Computed values

cubic Zn4SeS3 (space group P-43m), Mo(i) center, an ordered alloy / r²SCAN (remark: the spin is unsure; a lower state may be missing) / μ_Mo in the PAW sphere at defect charge state q = +2 1.57 μB / μ_Mo in the PAW sphere at defect charge state q = +1 0.78 μB / μ_Mo in the PAW sphere at defect charge state q = -1 2.24 μB
a-ZnSnO3, reaction Sn-O + H2O → Sn-OH + H-O of one molecule with one Sn-O bond, at one 2.15 Å bond picked for a low transition state, with the attacked Sn bonded to 6 O, and the leaving O to 2 Sn and 1 Zn at angles of 102° and 103° to the bond / r²SCAN on r²SCAN+rVV10 geometries (remark: the same calculation in r2SCAN+rVV10 missed its lab check on reaction energies; a learned potential made the glass; other bonds change too; the search is unsure in glasses with a metal; the attacked bond doesn't fully break) / energy of reaction from the separated gas molecule and glass, negative when energetically favored 0.13 eV
hexagonal TaN (space group P-6m2), interstitial P diffusion, at rest P takes a site of N and pushes that atom out / r²SCAN (remark: not checked against measurements; the small cell strains the interstitial, raising its energy; the small cell strains the saddle, raising its energy; a lower path may have been missed) / migration barrier for 3D diffusion without ZPE correction 5.71 eV / migration energy for three-dimensional diffusion including zero-point energy 5.69 eV
bare Rh(111), Si atom (bonded to 3 Rh of the surface) of intact adsorbed SiH2, coverage 1.01 per nm² / r²SCAN+rVV10 (remark: partly dissociated, with a bond stretched by over 18%; at best metastable, as a reacted form is lower) / shortest Si–Rh_surf bond distance 2.28 angstrom / longest Si–Rh bond length to the surface 2.38 angstrom / vertical distance above the highest heavy atom of the adsorbate-free surface 1.8 angstrom
amorphous 1:2:1 indium-gallium-zinc oxide, Ga atom (bonded to 4 O; 3.59 Å from the defect) at an O vacancy (charge 0; the missing O was bonded to 1 In and 2 Ga; nearest metals Ga at 1.4 Å, Ga at 1.5 Å, In at 3.3 Å, In at 3.4 Å and Ga at 3.5 Å) / r²SCAN (remark: not checked against measurements; a learned potential made the glass; includes a lasting rearrangement of the glass; with the core hole its sign may differ) / ΔEB(Ga 1s, initial state) with respect to the pristine-film Ga average -0.20 eV / Ga 1s binding energy shift in the initial-state approximation, relative to the same atom without the defect 0.02 eV
amorphous InGaZnO4 (cooled at 3 K/ps), O atom (bonded to 1 In and 2 Ga; 3.09 Å from the defect) at an O vacancy (charge 0; the missing O was bonded to 1 In, 1 Ga and 1 Zn; nearest metals Ga at 1.6 Å, Zn at 1.6 Å, In at 1.9 Å, Ga at 3.5 Å and Ga at 3.6 Å) / r²SCAN (remark: such values missed their lab check; a learned potential made the glass) / ¹⁷O QCC (C_Q) 5.83 MHz / EFG asymmetry parameter η 0.10
product complex of the gas-phase abstraction Ir(acac)3 + OH → Ir(CH3C(O)CHC(CH2)O)(acac)2 + H2O, doublet; acac: acetylacetonate / PBE0-D3(BJ)//ωB97X-D3(BJ) (remark: not checked against measurements) / relative enthalpy at 298 K (vs. separated reactants) -129.9 kJ mol⁻¹
Mg_Co in CoSi2(110) (Co/Si-terminated, site depth 3.8 Å) / r²SCAN+rVV10 on rescaled rev-vdW-DF2 geometries (remark: the same calculation in rev-vdW-DF2 missed its lab check on pure metals) / substitution energy ΔE_sub (Mg source: solid Mg, Co sink: bulk ferromagnetic Co) 3.24 eV
α-Al2O3 (space group R-3c), La(Al)-La(Al), in its lowest form at each charge / HSE06 (remark: not checked against measurements) / formation energy change ΔE_form of the defect in charge state 0 for a -1.5% hydrostatic change in cell volume 854 meV / formation energy change ΔE_form of the defect in charge state 0 for a +1.5% hydrostatic change in cell volume -834 meV / change in defect formation energy at -2% biaxial strain in the (001) plane for charge state 0 2502 meV / change in defect formation energy at +2% biaxial strain in the (001) plane for charge state 0 -2323 meV / E_form(ε = -1%) − E_form(ε = 0), uniaxial σ ∥ [100], q = 0, lowest-energy orientation 410 meV / E_form(ε = +1%) − E_form(ε = 0), uniaxial σ ∥ [100], q = 0, lowest-energy orientation -444 meV
hydroxylated (010) surface of β-Ga2O3 with OH densities of 5.8 nm⁻² (terminal) and 5.8 nm⁻² (bridging), F atom (bonded to Mo; F-Mo 1.86 Å) of intact adsorbed MoF6, coverage 0.73 per nm² / r²SCAN+rVV10 (remark: at best metastable, as a reacted form is lower; a bond of the surface opens) / vertical distance above the highest heavy atom of the adsorbate-free surface 1.4 angstrom
a-InGaO (In:Ga = 1:1), O atom (bonded to 2 In and 2 Ga; 3.25 Å from the defect) at interstitial H (charge +1; as a hydroxyl; nearest metals Ga at 2.3 Å, Ga at 2.5 Å, In at 2.7 Å, In at 2.8 Å and Ga at 3.3 Å) / LAK on r²SCAN geometries (remark: such values missed their lab check; a learned potential made the glass; includes a lasting rearrangement of the glass) / ¹⁷O QCC (C_Q) 2.17 MHz
a free-standing (001) film of 6 cation layers cut from polar orthorhombic (Pca21) Hf0.5Zr0.5O2, polar axis c, Hf and Zr in alternate planes, 1×2 cell, with 2 × (OH⁻ added on the positive face and H⁺ added on the negative face), doped with 1 N for O and 1 F for O per 53 Å² cell, dopants in the outermost cation layer at the polarization's negative face / LDA on r²SCAN+rVV10 geometries (remark: the same calculation in r2SCAN+rVV10 missed its lab check) / segregation energy E_seg relative to the slab center (negative = favorable) -1.650 eV per N
Ge(100)-(2×1) surface made up of H–Ge–Ge–OH dimers with all OH groups on one side of the row, band of the torsion of CH3 bonded to C (mixed with the skeletal bend at N bonded to two C and Hf; skeletal bend at Hf bonded to three N and O; one mode per cell) at the reacting site after the step O-H* + Hf(NEtMe)4 → O-Hf(NEtMe)3* + HNEtMe, 1.3 nm² cell / r²SCAN+rVV10 (remark: the product may have lower forms) / weight of the assigned motion in the band 43 %
tetragonal TiAlN2 (space group I41/amd), Ar(i) center, Ar takes a site of N and pushes that atom out, under 1 bar of Ar, if no compound forms / PBEsol on rescaled r²SCAN geometries (remark: not checked against measurements; the small cell strains the interstitial, raising its energy) / log₁₀ ceq (dissolved Ar atoms per host atom, T = 100 °C) -186.5 / log₁₀ ceq (dissolved Ar atoms per host atom, T = 400 °C) -106.6 / log₁₀ ceq (dissolved Ar atoms per host atom, T = 800 °C) -69.5
elementary step Ta(CH3)3Cl2* → Ta(CH3)3Cl* + Cl* on the Cl-precovered (7.2 per nm²) Al-terminated Al3Ta(110) surface, 1.4 nm² cell / optB88-vdW//rev-vdW-DF2 (remark: the same calculation in rev-vdW-DF2 missed its lab check on clean surfaces' barriers; the layer has a lower arrangement that the search missed; the barrier may be far too high, as the path may not begin at the reactant's lowest pose; the surface itself rearranges; counts from the reactant's rearranged layer; may include a further rebuilding of the surface; only an estimate, as no saddle converged; it binds differently on the clean surface) / difference in gas-referenced transition-state energy between the covered and clean surfaces (covered − clean) 1.35 eV
gaseous Mo(SiH2ClO)Cl4 / ωB97X-D3(BJ) / μ_tot 3.39 D
amorphous In-Ga oxide (In:Ga = 1:2), Ga atom (with a share of the trapped electrons; neighbours O at 1.85, 1.92 and 2.00 Å; nearest metal Ga at 2.46 Å; 3.93 Å from the defect) at interstitial H (charge -1; as a hydroxyl; nearest metals In at 2.5 Å, In at 2.5 Å, Ga at 2.5 Å, Ga at 2.6 Å and In at 2.6 Å) / r²SCAN (remark: such values missed their lab check; a learned potential made the glass; metals trap two of the electrons, and in HSE06 such forms are almost never as stable as charge +1; the sign means little, as η is near 1) / nuclear quadrupole coupling constant C_Q of ⁷¹Ga -29.4 MHz / EFG asymmetry parameter η 0.91
[Ir(SO4)(H2O)5]⁺(aq), octahedral, singlet, ligand bound by 1 sulfuryl O; ligand, in any protonation state: sulfate / ωB97M-V/SMD//B3LYP-D4 with no outer waters / orbital energy of the HOMO -9.883 eV / ε_LUMO (orbital may be diffuse) 0.399 eV / implicit solvation energy -564.2 kJ mol⁻¹ / dipole moment μ about the centre of mass 24.57 D
decomposition of adsorbed Si2Cl6 to adsorbed SiCl2SiCl3 and adsorbed Cl on silicon-terminated Mo3Si(110) with 8.9 preadsorbed silicon atoms per square nanometer, 1.35 nm² cell / r²SCAN+rVV10//rev-vdW-DF2 (remark: the same calculation in rev-vdW-DF2 missed its lab check on clean surfaces' barriers; the saddle is mainly another motion than the bond's breaking) / forward barrier Ea,fwd, referenced to the adsorbed reactant 0.60 eV / transition-state energy relative to the gas-phase reactant -0.02 eV
bare monoclinic ZrO2(001), ordered monolayer of the sulfonic acid C18H38O3S (R-SO3H → RSO3* + H*, R = octadecyl, H* on a surface anion), 3.73 molecules per nm², 1 per cell / rev-vdW-DF2 (remark: this kind of calculation missed its lab check; such changes were mostly too negative; the surface may rebuild to a lower form) / work function shift relative to the uncoated surface, from the vacuum potential step in the absence of band bending -0.93 eV
monoclinic HfO2 (space group P21/c), Nb on Hf's site next to Si on Hf's site, charge -1, spin 1, about C1 symmetry, nucleus: Hf with 7 O at 2.05 to 2.27 Å, 3.46 Å from the atom with the most spin / HSE06 (remark: hardly checked against measurements for such a metal; the isotropic part lacks core polarization) / Hf-177 isotropic HFCC 5.29 MHz / ¹⁷⁷Hf anisotropic hyperfine parameter b (A∥ = a + 2b) -0.15 MHz
bare wurtzite ZnO(10-10), recoil ejection of Zn from the surface, kick along the outward normal to the Zn atom, which has 3 Zn-O bonds to the surface and lies 0.34 Å below the highest atom, 1.34 nm² cell at 0 K, one trajectory after a recoil of 9.847 eV / r²SCAN molecular dynamics / outward normal displacement of Zn at t = 110.18 fs 3.53 angstrom / outward normal displacement of Zn at t = 146.18 fs 4.01 angstrom
cubic Mo (space group Im-3m), O_i–O_i defect pair, 108-site supercell, 2.53 Å apart, sharing 1 host neighbour, each O beside 5 Mo / r²SCAN (remark: not checked against measurements; the interaction reaches far, so further shells and periodic images may matter) / binding energy of the complex (positive if association is favoured) 0.596 eV
diamond (C), Si(C)-H(i), net spin 1 μB at charge 0 and 0 μB at charge -1, in a metastable form at charge 0 / HISS (remark: the pair isn't bound at some charges; such values missed their lab check) / reorganisation energy λ for q = 0, starting at the q = -1 equilibrium geometry 0.45 eV / Huang–Rhys factor for lattice relaxation after the charge-state change -1 → 0, evaluated in charge state 0 5.6 / ħω_eff, charge state q = 0, along the 0/-1 configuration coordinate 81 meV / reorganisation energy λ for q = -1, starting at the q = 0 equilibrium geometry 0.45 eV / Huang–Rhys factor for lattice relaxation after the charge-state change 0 → -1, evaluated in charge state -1 4.9 / ħω_eff, charge state q = -1, along the 0/-1 configuration coordinate 90 meV
thermal ALD of CuAl2 on Al/Cu-terminated θ-CuAl2(101) from Cu(hfac)(vtms), then Al(CH3)3, then H2, doses: 10 Pa for 2 s then 100 Pa for 10 s then 100 Pa for 10 s, with 5 s purges, hfac: hexafluoroacetylacetonate, vtms: vinyltrimethylsilane, SiC5H12 / a mean-field microkinetic model on optB88-vdW//rev-vdW-DF2 (worse than guessing on published processes) (remark: this model missed its lab check; the precursor already loosens a ligand as it lands; the model has no sink for the precursor's carbon, so any that stays limits growth; saturation is unsure, as dense layers rebuild the surface; no growth of CuAl2, with solid C favoured; that may be false, as this functional puts deposition too far uphill; not yet steady) / net growth per cycle (GPC) of Al at 200 °C -0.028 atoms/nm² / net growth per cycle (GPC) of Cu at 200 °C -0.011 atoms/nm²
a-GaZnO (Ga:Zn = 1:5), Zn atom (bonded to 4 O; 3.18 Å from the defect) at interstitial H (charge -1; as H on metal; nearest metals Zn at 1.6 Å, Ga at 2.6 Å, Zn at 2.7 Å, Zn at 3.0 Å and Ga at 3.0 Å) / LAK on r²SCAN geometries (remark: such values missed their lab check; a learned potential made the glass; usually not the lowest form at this charge; includes a lasting rearrangement of the glass) / C_Q(⁶⁷Zn) 14.4 MHz
C2H4 adsorbed on hydroxylated bixbyite Y2O3(111), with 3.1 bridging OH per nm², coverage 0.52 per nm², intact / r²SCAN+rVV10 / net atoms-in-molecules (Bader) charge on the adsorbate -0.03 e / vacuum energy level shift on adsorption -0.03 eV
amorphous 2:1:3 indium-gallium-zinc oxide, O atom (bonded to 1 In and 3 Zn; 3.86 Å from the defect) at interstitial H (charge -1; as a hydroxyl; nearest metals Zn at 2.6 Å, Zn at 2.6 Å, In at 2.6 Å, In at 2.8 Å and In at 2.8 Å) / HSE06 on r²SCAN geometries (remark: such values missed their lab check; a learned potential made the glass; it may ionize in a larger cell; metals trap two of the electrons, and in HSE06 such forms are almost never as stable as charge +1; includes a lasting rearrangement of the glass) / ¹⁷O QCC (C_Q) 2.69 MHz
cubic GaP (space group F-43m), PKA on the P sublattice, bonded to 4 Ga, 144-atom cell at 0 K, kicked along [-0.08 -1 -0.75], 33° from pointing at a bonded neighbour, on a line that passes 0.6 Å from the P atom 3.8 Å ahead, one trajectory after a recoil of 20.6 eV / r²SCAN molecular dynamics / instantaneous KE of the primary recoil (t = 39.56 fs) 4.91 eV / instantaneous KE of the primary recoil (t = 58.49 fs) 2.54 eV / instantaneous KE of the primary recoil (t = 86.59 fs) 1.54 eV / instantaneous KE of the primary recoil (t = 133.3 fs) 0.53 eV / instantaneous KE of the primary recoil (t = 193.9 fs) 0.52 eV / instantaneous KE of the primary recoil (t = 289.72 fs) 0.07 eV
reaction of H2O with Sn(OH)3(NHSnF3) in water to give Sn(OH)3(NH2) and SnF3(OH), undissociated molecules at 1 mol/L in pure water, no explicit solvent / LC-ωPBE-D3(BJ)/SMD//B3LYP-D4 (remark: checked against only a few measurements) / ΔrG(25 °C) -3.6 kJ mol⁻¹
one Ne atom on suspended 1H-MoS2 monolayer with a closest-spaced top–bottom pair of S vacancies / r²SCAN+rVV10 (remark: r2SCAN+rVV10 missed its lab check on the few such cases measured; bonds of the sheet break open) / saddle-point energy for passage through the sheet, referenced to the gas phase 6.04 eV
zero-bias junction of FE Hf0.5Zr0.5O2(001) (Pca2_1) with Ti-terminated TiN(111) on both sides, 8 cation planes thick, ordered alloy, rock-salt TiN strained to fit the film, single domain, polarization counted from cubic fluorite, with Sn in place of all the outermost cations at its top interface, polarized away from the top interface, at the interface that the polarization points away from / r²SCAN+rVV10 (remark: not checked against measurements; an interface reacted; the film became distorted at an interface; the film reconstructed here) / d_int (last cation plane of the film to first plane of the electrode) 2.70 angstrom / corrugation of the electrode plane nearest the film 0.20 angstrom / net Bader charge on the half of the electrode adjacent to the interface 9.53 e/nm² / mean Bader charge q_Bader of the film's outermost O -1.31 e / maximum height of the film's O atoms above its outermost cation plane 1.67 angstrom